Ca3Fe2O7 (space group Cmc21) was studied in r2SCAN+U, where its avg. Bader charge (Ca) equals 1.60 e, its avg. Bader charge (Fe) equals 1.96 e and its avg. Bader charge (O) equals -1.24 e.
SrAu6Al (space group P4/mmm) was studied in r2SCAN, where its (ρλ)_max (worst transport axis) equals 15.7 ×10⁻¹⁶ Ω m².
Y3SnSe2 (space group Immm) was studied in r2SCAN+rVV10, where its zz component of the Sn electric-field-gradient tensor in its principal axis system equals 1.79 ×10²¹ V/m², its tin electric field gradient (EFG) asymmetry parameter equals 0.36, its zz component of the Se electric-field-gradient tensor in its principal axis system equals 1.34 ×10²¹ V/m² and its selenium electric field gradient (EFG) asymmetry parameter equals 0.82.
Within r2SCAN, TiCu3Au4 (space group Pmma) is found to have an Im ε_inter at ħω = 0.5 eV of 80, an Im ε_inter at ħω = 0.75 eV of 62, an Im ε_inter at ħω = 1 eV of 43, an Im ε_inter at ħω = 1.25 eV of 35, an Im ε_inter at ħω = 1.5 eV of 26 and an Im ε_inter at ħω = 2 eV of 25.
Within r2SCAN, LiLa2Rh4As3 (space group P-4m2) is found to have an unscreened Drude ħω_p of 2.55 eV, a minimum unscreened plasma energy over polarizations of 1.86 eV, a lowest plasmon frequency of 14.45 eV, a solar absorptance of an opaque sample of 49 %, a visible light transmittance of a 10 nm film of 28 % and a bandwidth of hyperbolic dispersion of 0.00 eV.
Pa8TiS17 (space group C2/m) was studied in r2SCAN, where its (ρλ)_max (worst transport axis) equals 772 ×10⁻¹⁶ Ω m² and its transport spin polarisation equals 100 %.
Sr2NiPd4As3 (space group P-4m2) was studied in r2SCAN, where its largest local spin moment inside an integration sphere equals 0.84 μB.
Within r2SCAN, Hf2V4Cu3C3 (space group C2/c) is found to have a shortest V–C bond length of 1.98 angstrom, a shortest Hf–C bond length of 2.28 angstrom and a Cu–Cu nearest-neighbor distance of 2.58 angstrom.
Y3NiIn3Sn2 (space group P-62m) was studied in r2SCAN, where its magnetization M equals 0.00 μB/atom.
Hf3NiAl3Ge2 (space group P-62m) was studied in r2SCAN (remark: metallic, and in good metals electrons carry most of the heat), where its K/G equals 1.95, its longitudinal acoustic velocity equals 5.03 km s⁻¹, its transverse acoustic velocity equals 2.78 km s⁻¹, its average sound speed v_avg equals 3.09 km s⁻¹, its Debye temperature TD equals 362 K and its glass limit of κ_lat equals 0.91 W/m·K.
Within r2SCAN, the 151Eu Mössbauer spectrum of EuRh(PO4)2 (space group C2/m) is found to have a europium isomer shift referenced to EuF3 of -4.2 mm/s.
Within r2SCAN+rVV10, Rb3NaCe3S8 (space group R-3m) is found to have an electron density-of-states effective mass of 39 m_e, a 300 K effective density of conduction-band states NC of 6.1e+21 per cm³, an energy separation to the next conduction band of 0.00 eV, a valence-band hole effective mass of 7.1 m_e, a mdh* of 9.5 m_e and an effective density of states for holes at room temperature of 7.4e+20 per cm³.
Ca2ScRh5Ge2 (space group P4/mbm) was studied in r2SCAN, where its 4p-projected electron count per Ge site in the occupied bands equals 2.9 and its occupied Ge 4p band center relative to the Fermi level equals -4.01 eV.
La2NiRh3Ga4 (space group P-4m2) was studied in r2SCAN (remark: metallic, and in good metals electrons carry most of the heat), where its K/G equals 5.17, its longitudinal acoustic velocity equals 4.20 km s⁻¹, its transverse acoustic velocity equals 1.65 km s⁻¹, its average sound speed v_avg equals 1.87 km s⁻¹, its Debye temperature TD equals 210 K and its glass limit of κ_lat equals 0.60 W/m·K.
Within r2SCAN, Ti5GaSb3 (space group P63/mcm) is found to have an Im ε_inter at ħω = 0.5 eV of 70, an Im ε_inter at ħω = 0.75 eV of 59, an Im ε_inter at ħω = 1 eV of 39, an Im ε_inter at ħω = 1.25 eV of 31, an Im ε_inter at ħω = 1.5 eV of 22 and an Im ε_inter at ħω = 2 eV of 17.
Within r2SCAN, Y3Al3Si2 (space group Cmcm) is found to have a V/N of 21.6 Å^3/atom.